First-principles data

W2Co3PtNi2 (space group Pmm2), on the lattice of Fe2Co3PtNi2 by DFT-LDA -> computed E_gap 0.00 eV